Computed values

| compound | system | theory | remark | result |
|---|---|---|---|---|
| Sn impurity in the Σ5 (001) twist GB of fcc Ir | 1 solute atom per 0.74 nm² | DFT-PBEsol | the same calculation in r2SCAN missed its lab check | solute segregation energy to the lowest-energy site from a substitutional site in bulk Ir (negative if bound) -0.93 eV |
| silver at the coherent Ir(111)//Ru(0001) interphase boundary | on the Ir site 3.3 Å from the interface, 1 solute atom per 0.77 nm², 1:1 surface cell match, 0° rotation, Ru strained by 0.5% and 0.5% | DFT-r2SCAN | not checked against measurements; an idealized interface, with no sites tried inside the Ru | segregation energy ΔE<sub>seg</sub> from a bulk Ir substitutional site (negative if bound) -0.11 eV |
| molybdenum at the coincidence interface joining Ir(111) to bcc Ta(110) | one impurity atom per 0.77 nm², near-coincidence match of 6:5 surface cells, in-plane rotation 19.5°, misfit accommodated by straining the tantalum 0.8% and -1.3% | DFT-PBEsol | not checked against measurements; an idealized interface, with no sites tried inside the Ta | solute segregation energy to the lowest-energy site from a substitutional site in bulk Ir (negative if bound) 0.10 eV |
| Zr at the Ir(111)/TiN(111) coincidence interface with Ti-terminated TiN | area per solute 1.02 nm², supercell with 16:13 surface cells, rotation angle 13.9°, in-plane strains in TiN of 0.8% and 0.8% | RPBE | not checked against measurements; an idealized interface, with no sites tried inside the TiN | solute segregation energy to the lowest-energy site from a substitutional site in bulk Ir (negative if bound) 0.00 eV |
| Ru at the Ir/α-Al<sub>2</sub>O<sub>3</sub> coincidence phase boundary, (111) plane of Ir against the Al-terminated (0001) plane of α-Al<sub>2</sub>O<sub>3</sub> | area per solute 0.77 nm², supercell with 3:1 surface cells, rotation angle 30°, in-plane strains in Al<sub>2</sub>O<sub>3</sub> of -1.1% and -1.1% | DFT-r2SCAN | not checked against measurements; an idealized interface, with no sites tried inside the Al2O3; the cell's two interfaces act on each other across the thin layer | solute segregation energy to the lowest-energy site from a substitutional site in bulk Ir (negative if bound) -0.11 eV |